Simulation summary

compound	theory	remark	reaction energy with each species adsorbed separately [eV]
the reaction RuI3* → RuI2* + I* on Ru/Si-terminated CsCl-type RuSi(110)	r²SCAN+rVV10//rev-vdW-DF2	this method puts whole depositions too far uphill	-0.03